Task: estimate the PBEsol + Landauer transport result for the Σ9(552)/(-1-12)[1-10] asymmetric tilt GB in fcc Al (remark: the same calculation in r2SCAN missed its lab check).
Answer: resistance-area product 0.364 fΩ m², mean probability of electron backscattering into the (552) grain for incidence from that grain 34.2 %, mean probability of electron backscattering into the (-1-12) grain for incidence from that grain 35.8 % and Landauer–Büttiker conductance per unit area 0.9607 ×10¹⁵ S/m²

Q: What does LAK + Landauer transport give for the bcc W(110)/O/bcc W(110) junction with 3.5 O atoms per nm² (lower layer first, close-packed rows parallel) (remark: the same calculation in r2SCAN missed its lab check on sharp joins of pure metals; an idealized interface)?
A: The resistance-area product is 0.629 fΩ m², the average reflection probability R is 30.5 % and the Landauer–Büttiker conductance per unit area is 0.4844 ×10¹⁵ S/m².

Task: estimate the PBEsol + Landauer transport result for the [111] asymmetric tilt GB, 8.9°, (0 1 -1)/(1 5 -6), in fcc Rh (remark: the same calculation in r2SCAN missed its lab check; a lower structure may exist).
Answer: resistance-area product 0.176 fΩ m², mean probability of electron backscattering into the (0 1 -1) grain for incidence from that grain 28.3 %, mean probability of electron backscattering into the (1 5 -6) grain for incidence from that grain 29.3 % and Landauer–Büttiker conductance per unit area 1.639 ×10¹⁵ S/m²

Task: estimate the r²SCAN + Landauer transport result for the [1-10] symmetric tilt grain boundary Σ17(334) of fcc iridium (remark: this method missed its lab check; may not be converged).
Answer: resistance-area product 0.436 fΩ m², average reflection probability R 45.5 % and Landauer–Büttiker conductance per unit area 1.046 ×10¹⁵ S/m²

Task: estimate the PBEsol + Landauer transport result for the bcc Mo(110)/F/bcc Mo(110) junction with 12.5 F atoms per nm² (lower layer first, close-packed rows parallel) (remark: the same calculation in r2SCAN missed its lab check on sharp joins of pure metals; an idealized interface; a lower structure may exist).
Answer: resistance-area product 1.28 fΩ m², average reflection probability R 60.4 % and Landauer–Büttiker conductance per unit area 0.4724 ×10¹⁵ S/m²

Q: What does r²SCAN + Landauer transport give for the fcc Cu(111) / 7.5 Si atoms per nm² / fcc Cu(111) junction (listed from the bottom up, close-packed rows parallel, the two leads twinned) (remark: this method missed its lab check on sharp joins of pure metals; an idealized interface; a lower structure may exist)?
A: The resistance-area product is 0.290 fΩ m², the average reflection probability R is 24.4 % and the Landauer–Büttiker conductance per unit area is 0.8432 ×10¹⁵ S/m².

Q: What does PBEsol + Landauer transport give for the symmetric tilt grain boundary in hcp Ru with tilt axis [1-210] and grain boundary plane (10-12) (remark: the same calculation in r2SCAN missed its lab check)?
A: The resistance-area product is 0.543 fΩ m², the average reflection probability R is 48.5 % and the Landauer–Büttiker conductance per unit area is 0.8933 ×10¹⁵ S/m².

Q: What does PBEsol + Landauer transport give for the 83°-misoriented asymmetric (1 0 -1)/(-3 3 -2) grain boundary in C11b-phase MoSi₂ (remark: the same calculation in r2SCAN missed its lab check on pure metals' clean boundaries; sensitive to the cell, as the crystal has few channels)?
A: The resistance-area product is 31.7 fΩ m², the mean probability of electron backscattering into the (1 0 -1) grain for incidence from that grain is 81.7 %, the mean probability of electron backscattering into the (-3 3 -2) grain for incidence from that grain is 80.3 % and the Landauer–Büttiker conductance per unit area is 0.02555 ×10¹⁵ S/m².